Simulation summary

Within PET-MAD-S 1.6 (machine-learned potential), Zn substituting for B in CuHg2BSe4 in I-4 (1 in 5) is found to have an energy of substitution of -1.16 eV.
Within DFT-r2SCAN, the (11-20) surface of Ni3Si4 in R-3m, No. 166 (7.2 Å thick layer) is found to have an E_vac − EF of 5.05 eV.
A neutral Ca monovacancy (next to 12 Au and 4 Sn) in Ca3Au8Sn3 in P-1, No. 2 (simulation box of 28 atoms) was studied in DFT-r2SCAN, where its average outward movement of the atoms coordinating the defect site equals 0.007 Å and its largest host-atom relaxation distance equals 0.138 Å.
The (101) surface of Rb2TeCl2Br4 in I4/m, No. 87 (6.1 Å thick layer) was studied in SCAN+rVV10 (remark: doubtful: it includes the strain energy of another functional's geometry), where its specific surface energy equals 0.12 J/m2.
Within DFT-PBEsol, Mo4CoGaSe8 in F-43m, No. 216 is found to have a density of electronic states g(E) within roughly 0.4 eV on either side of the Fermi level of 0.518 states/eV per atom, a spin polarization around the Fermi energy of -27.97 % and a highest spin magnetic moment among all atomic sites of 0.736 μ_B.
Within DFT-r2SCAN, the (010) surface of Zr2TiGeO8 in Imm2 (9.9 Å film) is found to have a specific surface energy of 0.90 J/m2.
The (010) surface of NbPd2 in Immm, No. 71 (11.7 Å thick layer) was studied in HSE03, where its calculated energy band gap equals 0.00 eV.
Within DFT-r2SCAN, Ba3Sr2Pt in Immm, No. 71 is found to have a volume per atom of 53.3 Å³/atom.
Substitutional Ge on the N site in Sc4N2Se3 in C2/m, No. 12 (1 in every 6 substituted) was studied in SevenNet-0 (machine-learned potential), where its energy of substitution equals 3.08 eV.
Within PBEsol+DMFT, substitutional Ni on the Zn site in orthorhombic ZnSiN2 (1 in every 8 substituted) is found to have a maximum dynamically screened moment of a d shell in the paramagnetic state of 1.858 μ_B and a max. instantaneous d moment of 1.905 μ_B.
Within DFT-PBEsol, a (10-10) film of Pd2Te3 (about 11 Å thick, with S for the outermost Te) is found to have an E_vac − EF of 5.43 eV.
Pd4Ni in I4/m, No. 87 was studied in DFT-r2SCAN, where its magnetic moment equals 0.49 Bohr magnetons per atom.
Within DFT-PBEsol, a neutral O monovacancy (next to 1 Cd and 3 Mg) in MgCdZn2O4 in R3m, No. 160 (relative to the pure elements, supercell of 32 atoms) is found to have an E_form of 4.63 eV.
Within HSEsol, the (100) surface of KCuO2 in Cmcm (8.9 Å film) is found to have a calculated energy band gap of 2.44 eV.
Neutral Au on the Rh site in Sc3RhAu2 in P4/mmm, No. 123 (simulation box of 24 atoms) was studied in DFT-HSE06, where its density of electronic states g(E) within roughly 0.4 eV on either side of the Fermi level equals 0.473 states/eV per atom.
InGa3P2As2 in P-4m2 was studied in DFT-HSE06, where its calculated largest spacing between adjacent energy levels near the Fermi level equals 1.519 eV and its calculated occupied-unoccupied gap equals 1.519 eV.
Within DFT-r2SCAN, Ti2WSi2 in P4/mbm, No. 127 is found to have a density of electronic states g(E) within roughly 0.4 eV on either side of the Fermi level of 0.420 states/eV per atom.
Within PET-OMat-S (machine-learned potential), Co3PtNi2 in P3m1, No. 156 (remark: without LO-TO splitting) is found to have a highest phonon wavenumber at q = 0 (without LO–TO splitting) of 282 1/cm.
CsKAcBiTe4 in P2/m, No. 10 was studied in DFT-r2SCAN, where its calculated energy band gap equals 1.58 eV.
Within r²SCAN+rVV10, GeO in Imm2, No. 44 is found to have a formation energy of -1.16 eV per atom. In the lab, GeO (phase not stated) shows a formation enthalpy of -62.6 kcal/mol, or -1.36 eV/atom (298.15 K, brown form).
Within PET-MAD-S 1.6 (machine-learned potential), SnSi3C in Imm2, No. 44 (remark: without LO-TO splitting) is found to have a highest phonon wavenumber at q = 0 (without LO–TO splitting) of 597 1/cm.
The (001) surface of Sr4CaO5 in I4/m, No. 87 (7.6 Å thick layer) was studied in r²SCAN+D3(BJ), where its electron affinity χ equals 0.86 eV.
Within OFR2, substitutional Mo on the Zr site in 1T-ZrTe2 (1 in every 9 substituted) (remark: doubtful: it includes the strain energy of another functional's geometry) is found to have an energy of substitution of 3.34 eV.
The (110) surface of Sc2HfIn3 in P4/mmm, No. 123 (6.7 Å thick layer) was studied in DFT-r2SCAN, where its density of electronic states g(E) within roughly 0.2 eV on either side of the Fermi level equals 0.969 states/eV per atom.
Within DFT (LDA), a neutral S vacancy (site 4 of 4) in ZrSSe in P3m1 (36-atom cell, from the pure elements) (remark: doubtful: it includes the strain energy of another functional's geometry) is found to have an E_form of 3.13 eV.
Substitutional In on the Al site in NbIrCuAl in F-43m, No. 216 (1 in every 8 substituted) was studied in DFT-r2SCAN, where its unit-cell parameter a equals 6.185 Å, its mean dopant-site bond length (CN = 8) equals 2.763 Å and its ΔV_atom/V_atom equals 1.206 %.
BaAu2Ga2 in I4/mmm was studied in DFT-PBEsol, where its lowest optical phonon frequency at Γ (imaginary shown as negative) equals 58.90 1/cm.
Within DFT (LDA), the (101) surface of WGe2 in I4/mmm (12.3 Å film) is found to have an E_vac − EF of 4.93 eV.
Within DFT-r2SCAN, the (100) surface of Sn3O4 in Pbam (14.6 Å film) is found to have an electron affinity χ of 4.23 eV.
Within vdW-DF-cx, the (110) surface of KNa2P in Fm-3m, No. 225 (10.1 Å thick layer) is found to have an ionization potential (IP) of 2.74 eV.
Substitutional Cu on the Zn site in K4ZnSb2 in R-3m, No. 166 (1 in every 4 substituted) was studied in r²SCAN0, where its total spin moment ms of the cell equals 1 μ_B and its highest spin magnetic moment among all atomic sites equals 0.245 μ_B.
Within DFT-HSE06, substitutional Tl on the Cd site in CdZn2Te3 in Cc, No. 9 (1 in every 6 substituted) is found to have a calculated largest spacing between adjacent energy levels near the Fermi level of 0.803 eV and a calculated occupied-unoccupied gap of 0.000 eV.